DFT results

With LAK on r2SCAN geometries, we obtain for the 3C polytype of SiC (F-43m) in which lead substitutes for 1.56% of the carbon atoms (7.6×10²⁰ dopants per cm³) (periodic neutral impurities, r2SCAN lattice of the undoped host, spin-orbit coupling neglected) (remark: not checked against measurements) a conduction electron group velocity as a fraction of the undoped band's at the filling level for one electron per dopant atom, corrected for folding by the dopant superlattice of 1.02, a spectral weight of the unfolded conduction band at the level corresponding to one electron per dopant of 82 %, a proportion of conduction-band wavefunction weight on Pb sites at E$_{F}$ assuming one electron per dopant of 3.7 % and a pre-doping CB weight on the replaced atom at E$_{F}$ for 1 e⁻ per dopant of 0.4 %.